Computed values

amorphous InGaZnO4 (cooled at 270 K/ps), Ga atom (bonded to 5 O at 1.84 to 2.11 Å), defect-free, quenched sample 4 | LAK on r2SCAN geometries (remark: such values missed their lab check; a learned potential made the glass) | quadrupole coupling C_Q of ⁷¹Ga -19.3 MHz